{"formula": "Ruddlesden-Popper barium orthostannate", "sg": "I4/mmm", "xc": "DFT (r2SCAN)", "B_0 [GPa]": 110}
{"formula": "Zn2InSbO6", "sg": "R3", "xc": "DFT (r2SCAN)", "B_0 [GPa]": 184}
{"formula": "TiNiAl", "sg": "Cmcm", "xc": "DFT (r2SCAN)", "B_0 [GPa]": 149}
{"formula": "ScB3", "sg": "Pmma", "xc": "DFT (r2SCAN)", "B_0 [GPa]": 190}
{"formula": "ZnMnO2", "sg": "P3m1", "xc": "DFT (r2SCAN)", "B_0 [GPa]": 131}
{"formula": "Ti6SnO", "sg": "P63/m", "xc": "DFT (r2SCAN)", "B_0 [GPa]": 129}
{"formula": "Mn4Fe10AlB4", "sg": "P-4m2", "xc": "DFT (r2SCAN)", "B_0 [GPa]": 197}
{"formula": "ZrTaSi", "sg": "Fmmm", "xc": "DFT (r2SCAN)", "B_0 [GPa]": 175}